1. amorphous HfO2 film surface with an areal OH density of 6.7/nm², reaction O-[C5H10F3Si]* + Hf(NMe2)4 → O-Hf(NMe2)3* + [C5H10F3Si]NMe2 (Hf(NMe2)4 = tetrakis(dimethylamido)hafnium) at a full inhibitor layer of (dimethylamino)dimethyl(3,3,3-trifluoropropyl)silane (bound by SiMe2(C2H4CF3)(NMe2) + H* → SiC5H10F3* + C2H7N; 1.7 per nm²), 1.19 nm² cell: optB88-vdW//r2SCAN+rVV10 (remark: not checked against measurements; an unconfirmed saddle; one patch of a glass that a learned potential made; other bonds change too) transition-state energy (relative to the separated reactants) 0.22 eV, activation barrier (from the adsorbed state) 1.27 eV
2. clean (100)-oriented TiN surface, reaction [C11H19O2]* + Mo(CO)6 → [C11H19O2]Mo(CO)5* + CO at a full inhibitor layer of 2,2,6,6-tetramethyl-3,5-heptanedione (enol) (bound by Hthd → C11H19O2* + ½ H2; 1.7 per nm²), less one molecule per cell,, 1.78 nm² cell, gas at 10 Pa: transition-state theory on r2SCAN+rVV10 (remark: not checked against measurements; a lower path may exist; from a constrained structure, not a true saddle; its electronic state is in doubt; the final products' energy is unknown; with estimated vibrations) log10 of the net rate per site in s⁻¹, ignoring competing reactions (150 °C) -34.0, log10 of the net rate per site in s⁻¹, ignoring competing reactions (250 °C) -25.0, log10 of the net rate per site in s⁻¹, ignoring competing reactions (350 °C) -20.2